DFT results

According to harmonic transition-state theory on rev-vdW-DF2, the reaction of Ti(N(CH3)2)2Cl2* with AlI2* to form Ti(N(CH3)2)2Cl* and AlClI2* on Al-terminated Al3Ti(110) (remark: this method missed its lab check on barriers; further bonds break past the saddle) has a log10 k_fwd (s⁻¹ per site, unit coverages) at 200 °C of 7.2, a log10 k_fwd (s⁻¹ per site, unit coverages) at 300 °C of 8.2, a log10 k_fwd (s⁻¹ per site, unit coverages) at 400 °C of 8.9 and a log₁₀(k_−1/s⁻¹), reverse step, per site with θ = 1 for each reacting adsorbate, T = 300 °C of 6.9.

According to ωB97M-V//ωB97X-D3(BJ), gaseous TiClBr (name: bromochlorotitanium) (remark: a ground state's spin is unsure; the ion may have a lower form) has a Ti 3d component of the MO hosting the attached electron after geometry relaxation of the anion of 94 % and an rms radius of the added electron's orbital at the anion equilibrium geometry of 1.1 angstrom.

At the ωB97X-D3(BJ) level, gaseous SiH2FI⁻ (doublet, anion of: fluoroiodosilane) shows a Hirshfeld charge of the silicon atom of 0.07 e, a Hirshfeld charge per H atom of -0.12 e, a Hirshfeld charge of the fluorine atom of -0.30 e, a Hirshfeld charge of the iodine atom of -0.54 e, a Hirshfeld spin population ρ_spin(Si) of 0.63 and a Hirshfeld ρs per H atom of 0.03.

At the optB88-vdW//rev-vdW-DF2 level, the reaction CoCl* + H* → Co* + HCl* on Si-terminated CoSi2(111) precovered with 8.1 Cl per nm² (1.12 nm² cell) (remark: the same calculation in rev-vdW-DF2 missed its lab check on clean surfaces' barriers; the layer rearranges into a higher form than its reference, and a lower one may exist; the surface itself rearranges; only an estimate, as no saddle converged) shows an activation energy relative to the separately adsorbed reactants of 1.11 eV.